DFT results

Crystal & Space group & Case & Functional & Calculated bandgap [eV] & observed \\
\hline
Pt2GeSi & Pmc21 & - & DFT (PBEsol) & 0.0 & - \\
Ag2TaNbO6 & R32 & 2 + 2 superlattice & LAK & 2.0 & - \\
WSSe & - & 2D slab, two layers, turned 180°, Se over W & DFT (PBE) & 1.0 & - \\
Na$_{4}$SiGeO$_{6}$ & Cm & 1 + 1 superlattice & HSE06@PBE & 5.4 & - \\
MoSe$_{2}$ & - & 2D slab, two layers, parallel, Se over a hollow & HSE06@PBE & 1.6 & - \\
SrGa$_{2}$ & I4$_{1}$/amd & - & r2SCAN+rVV10 & 0.0 & - \\
WS$_{2}$ & - & 2D slab, two layers, turned 180°, S over a hollow & HSE06 hybrid DFT & 2.0 & - \\
1T-SnSe2 & P-3m1 & - & PBE+D3(BJ) & 0.3 & band gap = 1.0 eV \\
Nb$_{2}$S$_{2}$TeSe & R3m & 1 + 1 superlattice & DFT (PBE) & 0.0 & - \\
SnGeSTe & Pmc2$_{1}$ & - & r2SCAN meta-GGA & 0.3 & - \\
Re$_{3}$Ga & I4/mmm & - & DFT-LDA & 0.0 & - \\
InSbSe$_{2}$Te & - & 2D slab & RPBE+D3 & 0.7 & - \\